Computed values

We ran r2SCAN on H interstitial in amorphous In-Sn-Zn-O (In:Sn:Zn = 4:1:1) (mean over sites) (remark: a learned potential made the glass; not checked against measurements; leaves out levels buried in the valence band, so may be too shallow; some of its traps are shallow in r2SCAN, and may ionise in a larger cell) and found that its ε$_{KS}$ − ε$_{CBM}$ for the occupied defect state, charge -1, hydroxyl with two trapped electrons beside it is -0.09 eV.
When V_O containing one H in amorphous Al_1Sn_2Zn_4O_x (mean over sites) is calculated with HISS (remark: a learned potential made the glass; not checked against measurements; leaves out levels buried in the valence band, so may be too shallow; some of its traps are shallow in r2SCAN, and may ionise in a larger cell), the ε$_{def}$ − E$_{CBM}$ (occupied Kohn-Sham level), q = -1 is -1.56 eV.
When an O vacancy holding one H in amorphous In-Hf-Zn oxide (In:Hf:Zn = 3:1:2) (mean over sites) is calculated with DD-PBE0 (remark: a learned potential made the glass; not checked against measurements; leaves out levels buried in the valence band, so may be too shallow; some of its traps are shallow in r2SCAN, and may ionise in a larger cell), the ε$_{def}$ − E$_{CBM}$ (occupied Kohn-Sham level), q = -1 is -1.90 eV.
We ran r2SCAN on a-In-Ge-O (In:Ge = 5:1) containing an H_i defect (mean over sites) (remark: a learned potential made the glass; not checked against measurements; leaves out levels buried in the valence band, so may be too shallow; some of its traps are shallow in r2SCAN, and may ionise in a larger cell) and found that its ε$_{KS}$ − ε$_{CBM}$ for the occupied defect state, charge -1, hydroxyl with two trapped electrons beside it is -0.38 eV.